Simulation summary

Hg$_{0.25}$Zn$_{0.5625}$Cd$_{0.1875}$Se$_{0.4375}$Te$_{0.5625}$/Zn$_{0.8125}$Mg$_{0.1875}$Te heterojunction on a (001) GaSb substrate
functional: HSE06 + spin-orbit coupling
electron barrier from the first layer into the second: 1.034 eV
hole barrier from the first layer into the second: -0.007 eV
calculated first layer's gap: 1.051 eV
calculated second layer's gap: 2.077 eV

In0.1875Al0.8125P0.125Sb0.875/InAs on InAs(001)
functional: HSE06 + spin-orbit coupling
electron barrier from the first layer into the second: -1.326 eV
hole barrier from the first layer into the second: 0.267 eV
calculated first layer's gap: 1.359 eV
calculated second layer's gap: 0.300 eV

Al$_{0.6875}$Ga$_{0.3125}$Sb/MgS$_{0.5625}$Te$_{0.4375}$ heterojunction on a (110) Al$_{0.6875}$Ga$_{0.3125}$Sb substrate
functional: HSE06 + spin-orbit coupling
remark: this method failed a lab check: barrier for electrons
electron barrier from the first layer into the second: -0.284 eV

Al$_{0.875}$Ga$_{0.125}$As$_{0.0625}$Sb$_{0.9375}$/In$_{0.9375}$Al$_{0.0625}$As$_{0.875}$Sb$_{0.125}$ heterojunction on a (001) GaSb substrate
functional: HSE06 + spin-orbit coupling
electron barrier from the first layer into the second: -1.299 eV
hole barrier from the first layer into the second: 0.107 eV
calculated first layer's gap: 1.443 eV
calculated second layer's gap: 0.250 eV

CdSe$_{0.25}$Te$_{0.75}$/Cd$_{0.0625}$Mg$_{0.9375}$Te heterojunction on a (001) CdS$_{0.25}$Te$_{0.75}$ substrate
functional: HSE06 + spin-orbit coupling
electron barrier from the first layer into the second: 1.186 eV
hole barrier from the first layer into the second: 0.526 eV
calculated first layer's gap: 1.132 eV
calculated second layer's gap: 2.844 eV

ZnS$_{0.5}$Te$_{0.5}$/MgS$_{0.875}$Te$_{0.125}$ heterojunction on a (001) ZnSe substrate
functional: HSE06 + spin-orbit coupling
electron barrier from the first layer into the second: 0.104 eV
hole barrier from the first layer into the second: 1.144 eV
calculated first layer's gap: 2.149 eV
calculated second layer's gap: 3.397 eV

β-Al0.75Ga1.25O3/β-Al0.5Ga1.5O3 on β-Ga2O3(001)
functional: a dielectric-dependent hybrid + spin-orbit coupling
electron barrier from the first layer into the second: -0.230 eV
calculated first layer's gap: 5.714 eV
calculated second layer's gap: 5.391 eV

Si$_{0.65625}$Ge$_{0.34375}$/Si heterojunction on a (110) Si substrate
functional: HSE06 + spin-orbit coupling
electron barrier from the first layer into the second: -0.084 eV
hole barrier from the first layer into the second: 0.376 eV
calculated first layer's gap: 0.831 eV
calculated second layer's gap: 1.123 eV

Al$_{0.75}$Ga$_{0.25}$As/AlAs$_{0.9375}$P$_{0.0625}$ heterojunction on a (001) GaAs substrate
functional: HSE06 + spin-orbit coupling
electron barrier from the first layer into the second: -0.157 eV
hole barrier from the first layer into the second: 0.183 eV
calculated first layer's gap: 1.961 eV
calculated second layer's gap: 1.987 eV

Si$_{0.96875}$Ge$_{0.03125}$/Ge heterojunction on a (001) Si substrate
functional: HSE06 + spin-orbit coupling
electron barrier from the first layer into the second: 0.385 eV
hole barrier from the first layer into the second: -1.027 eV
calculated first layer's gap: 1.097 eV
calculated second layer's gap: 0.455 eV

YScO$_3$/BiGa$_{0.5}$In$_{0.5}$O$_3$ heterojunction on a (001) KTaO$_3$ substrate
functional: a dielectric-dependent hybrid + spin-orbit coupling
remark: this method failed a lab check: barrier for electrons
electron barrier from the first layer into the second: -2.253 eV

AlP/Al$_{0.6875}$Ga$_{0.3125}$As$_{0.5625}$P$_{0.4375}$ heterojunction on a (001) GaP substrate
functional: HSE06 + spin-orbit coupling
electron barrier from the first layer into the second: 0.239 eV
hole barrier from the first layer into the second: -0.644 eV
calculated first layer's gap: 2.204 eV
calculated second layer's gap: 1.800 eV